First-principles data

Task: estimate the r2SCAN+rVV10 result for In5As11O24 (C2).
Answer: net magnetization 0.00 μB per atom